Calculated properties

Quantum ESPRESSO (PBE, equivalent core) run on H2N–Si–Si–Cl surface dimer finished: N 1s shift = -0.13 eV, Si 2p shift of the left atom = 0.61 eV